(100) surface of Si₀.₅Ge₀.₅ with each dimer capped by OH at silicon and H at germanium, the groups alternating sides along the row, Zn atom (in C2H5Zn; bonded to C, and to O and Ge of the surface) of reacted ZnEt2 (split into C2H5Zn (on Ge and O) and C2H5 (on Si)), surface coverage 0.82 nm⁻² by r²SCAN ΔSCF on r²SCAN+rVV10 geometries (remark: not checked against measurements; one random arrangement of the alloy; other products may be lower) -> core-level shift ΔEB of Zn 2p3/2 referenced to Zn bonded to 2 C in isolated DEZ molecules -1.98 eV, initial-state part of the Zn 2p3/2 shift (relative to Zn bonded to 2 C in gaseous ZnEt2) -0.06 eV, final-state (screening) part of the Zn 2p3/2 shift (relative to Zn bonded to 2 C in gaseous ZnEt2) -1.92 eV
TiN(111) with a complete O monolayer at the would-be N positions and 1/3 ML of H bound to O, Zn atom (in C2H5Zn; bonded to C, and to 3 O of the surface) of the adsorbed product of the step O-H* + ZnEt2 → O-ZnEt* + C2H6, surface coverage 1.08 nm⁻² by RPBE ΔSCF on r²SCAN+rVV10 geometries (remark: not checked against measurements; an idealized termination; the product may have lower forms) -> work-function-corrected Zn 2p3/2 core-level shift relative to Zn bonded to 2 C in gaseous ZnEt2 (adsorbate-free surface Φ added) -2.67 eV
pristine silver (111) substrate, Zn atom (in C2H5Zn; bonded to C, and to 3 Ag of the surface) of the adsorbed product of the step ZnEt2 → ZnEt* + Et*, surface coverage 0.87 nm⁻² by PBEsol ΔSCF on r²SCAN+rVV10 geometries (remark: not checked against measurements; the product may have lower forms) -> work-function-corrected Zn 2p3/2 core-level shift relative to Zn bonded to 2 C in gaseous ZnEt2 (adsorbate-free surface Φ added) -2.35 eV
hydroxylated wurtzite ZnO(0001) surface with 5.6 OH per nm² in bridge sites, surface Zn atom (bonded to 3 O, and to S of the adsorbate; 1.4 Å below the adsorbate-free surface's top heavy atom) beside intact adsorbed H2S, surface coverage 0.92 nm⁻² by PBEsol ΔSCF on r²SCAN+rVV10 geometries (remark: its lab check passed, but had no case like this; the slab has an unscreened polarization field; the slab's own field lowers the top's lines by roughly 0.2 eV against the substrate's; at best metastable, as a reacted form is lower; a bond of the surface opens) -> XPS chemical shift of Zn 2p3/2 from the substrate component 0.41 eV